DFT results

- TiGeSi [F222], Zn dopant on a Ge site (Zn(Ge)), 1/12 substitution: r2SCAN+D3(BJ)-ATM (remark: doubtful: it includes the strain energy of another functional's geometry) substitution energy E_sub 0.62 eV
- ordered Sn0.125Si0.375Ge0.5 [Cm], B dopant on a Si site (B(Si)) (site 1 of 3), 1/12 substitution: DFT (PBEsol) substitution energy E_sub 0.68 eV
- wurtzite SiC, N dopant on a C site (N(C)), 1/18 substitution: SCAN (remark: doubtful: it includes the strain energy of another functional's geometry) substitution energy E_sub 0.66 eV
- ordered W0.5Mo0.5Se1.5Te0.5 [P3m1], Nb dopant on a W site (Nb(W)), 1/4 substitution: r2SCAN+D3(BJ) substitution energy E_sub -1.01 eV
- ZrSSe [Imma], P substituting for Se, 1 in 8: DFT (r2SCAN) substitution energy E_sub 2.37 eV
- HfTa2C3 [C2/m], V substituting for Ta, 1 in 10: PET-MAD-S 1.6 (machine-learned potential) substitution energy E_sub 0.51 eV
- ordered Ge0.1Si0.9 [R3m], As dopant on a Si site (As(Si)) (site 5 of 9), 1/36 substitution: MACE-MPA-0 (machine-learned potential) substitution energy E_sub 0.20 eV
- Sn7Ge [P-43m], Ga substituting for Ge, 1 in 4: DFT (PBE) (remark: doubtful) substitution energy E_sub -0.14 eV
- In3Ga2AlSb6 [P3m1], Pb dopant on an In site (Pb(In)) (site 3 of 3), 1/9 substitution: DFT (r2SCAN) (remark: doubtful) substitution energy E_sub 1.02 eV
- LiMg2Pt [R-3m], Au dopant on a Li site (Au(Li)), doped at 1 in 8, biaxially strained by +2% in the (111) plane: DFT (PBEsol) (remark: doubtful: it includes the strain energy of another functional's geometry) substitution energy E_sub -0.41 eV
- TiCrB4 [P6/mmm], Mg substituting for Ti, 1 in 4: SevenNet-0 (machine-learned potential) substitution energy E_sub 2.35 eV
- Ta2WMoC4 [C2], N substituting for C (next to 2 Mo, 3 Ta and 1 W), 1 in 12: DFT (PBEsol) substitution energy E_sub -1.99 eV
- B2 NiGa [Pm-3m], Li dopant on a Ni site (Li(Ni)), 1/16 substitution: DFT (r2SCAN) substitution energy E_sub 0.16 eV
- TiSiO4 [F-43m], Bi substituting for Si, 1 in 4: DFT (r2SCAN) (remark: doubtful: it includes the strain energy of another functional's geometry) substitution energy E_sub 7.58 eV
- ordered Zr0.5Ti0.5N [P4/mmm], B dopant on a N site (B(N)) (next to 2 Ti and 4 Zr), 1/16 substitution: MACE-MPA-0 (machine-learned potential) substitution energy E_sub 2.07 eV
- CaPd3O4 [Pm-3n], F dopant on an O site (F(O)), 1/16 substitution: MS2 (remark: doubtful: it includes the strain energy of another functional's geometry) substitution energy E_sub 0.48 eV
- W2MoGeSi5 [P1], Al dopant on a Ge site (Al(Ge)), 1/4 substitution: MACE-MPA-0 (machine-learned potential) substitution energy E_sub -0.48 eV
- Zr2NbMoC4 [P-1], Si dopant on a C site (Si(C)) (next to 2 Mo, 1 Nb and 3 Zr), 1/16 substitution: DFT (PBE) substitution energy E_sub 1.95 eV
- TiNb3Al2C2 [P3m1], N dopant on a C site (N(C)) (next to 3 Nb and 3 Ti), 1/8 substitution: PET-OMat-S (machine-learned potential) substitution energy E_sub -1.46 eV
- SnGe7C4 [Cm], Al substituting for Ge (site 1 of 7), 1 in 21: PET-MAD-S 1.6 (machine-learned potential) substitution energy E_sub -0.89 eV
- zinc-blende AlAs [F-43m], Si dopant on an As site (Si(As)), 1/16 substitution: DFT-LDA (remark: doubtful: it includes the strain energy of another functional's geometry) substitution energy E_sub 2.17 eV
- CuTi2S4 [I41/amd], Zr substituting for Ti, 1 in 8: DFT (PBEsol) substitution energy E_sub -0.49 eV
- ordered In0.75Ga0.25P [R3m], Si dopant on a Ga site (Si(Ga)), 1/4 substitution: PBEsol+D3 (remark: doubtful: it includes the strain energy of another functional's geometry) substitution energy E_sub 1.08 eV
- Ge7Si [R3], B substituting for Si, 1 in 4: AM05 (remark: doubtful: it includes the strain energy of another functional's geometry) substitution energy E_sub 0.65 eV
- Hf2ZrSe6 [P-3m1], I dopant on a Se site (I(Se)) (site 1 of 3), 1/24 substitution: MACE-MPA-0+D3(BJ) (machine-learned potential) substitution energy E_sub 0.07 eV
- ordered W0.5Mo0.5N [P-3m1], Nb dopant on a W site (Nb(W)), 1/9 substitution: DFT (PBEsol) substitution energy E_sub -1.64 eV
- CoNi3Si8 [Pm-3m], Mn dopant on a Ni site (Mn(Ni)), 1/6 substitution: MACE-MPA-0 (machine-learned potential) substitution energy E_sub 0.36 eV
- Al3Ta3N8 [R-3m], C dopant on a N site (C(N)) (next to 3 Al and 1 Ta), 1/16 substitution: DFT (PBE) substitution energy E_sub 3.91 eV
- SnPtS2Se2 [Pm], Sb dopant on a Sn site (Sb(Sn)), 1/4 substitution: PBE+D3(BJ) substitution energy E_sub 0.96 eV
- Hg3Zn3Se3Te2S [P31m], Ga dopant on a Zn site (Ga(Zn)), 1/9 substitution: r2SCAN+SOC (remark: doubtful: it includes the strain energy of another functional's geometry) substitution energy E_sub 1.06 eV
- ordered Mg0.25Cd0.25Zn0.5O [P3m1], N dopant on an O site (N(O)) (next to 4 Zn), 1/16 substitution: SevenNet-0 (machine-learned potential) substitution energy E_sub 4.17 eV
- Y4HfZrO10 [Amm2], Sc substituting for Y (site 1 of 2), 1 in 8: PET-MAD-S 1.6 (machine-learned potential) substitution energy E_sub 0.25 eV